First-principles data

Sr14Al8Ge3 (space group #148) / DFT (r2SCAN) / Al 3p electron count per atom (filled states) 2.9 / occupied Al 3p band center relative to the valence band maximum -1.44 eV / Ge 4s electron count per atom (filled states) 1.7 / occupied Ge 4s band center relative to the valence band maximum -7.05 eV / Ge 4p electron count per atom (filled states) 4.4 / occupied Ge 4p band center relative to the valence band maximum -0.73 eV
AlB2-type calcium disilicide / DFT (r2SCAN) / absorption cross section per particle volume (C_abs/V) for a small sphere immersed in water, 400 to 700 nm 26 μm²/μm³ / absorption cross section per particle volume (C_abs/V) for a small sphere immersed in water, 700 to 1350 nm 4.8 μm²/μm³
LiNpHfS4 (space group #74) / DFT (r2SCAN) / calculated band-gap energy (incl. SOC) 0.00 eV
TiSbS4 (space group #12) / r2SCAN+rVV10 / zz component of the Ti electric-field-gradient tensor in its principal axis system -1.26 ×10²¹ V/m² / EFG asymmetry parameter η at the Ti site 0.20 / magnitude of e²qQ/h at the Ti site 7.54 MHz / max. NQR freq. (Ti) 1.61 MHz / zz component of the Sb electric-field-gradient tensor in its principal axis system 2.96 ×10²¹ V/m² / EFG asymmetry parameter η at the Sb site 0.87
TiSn2V2S6 (space group #12), Mössbauer hyperfine parameters of 119Sn / DFT (r2SCAN) / isomer shift at Sn nuclei (CaSnO3 or SnO2 standard) 3.19 mm/s / Sn Mössbauer ΔEQ 2.00 mm/s / zz component of the Sn electric-field-gradient tensor in its principal axis system -24.0 ×10²¹ V/m² / EFG asymmetry parameter η at the Sn site 0.20
FePt3 (space group #65) / DFT (r2SCAN) / real part of the dielectric function at 633 nm -15 / ε″(633 nm) 26
ScTi2Ni2 (space group #127) / DFT (r2SCAN) / Sc local moment 0.16 Bohr magnetons / Ti local moment 0.06 Bohr magnetons / Ni local moment 0.06 Bohr magnetons
Ca4BiO(PO4)3 (space group #11) / r2SCAN shifted to the HSE06 gap + spin-orbit coupling / refractive index in the long-wavelength limit 1.78 / ε∞ 3.16 / real part of the complex refractive index at 589 nm 1.80 / Δn (long-wavelength limit) 0.047 / Δn(589 nm) 0.052 / Abbe number (νd) 42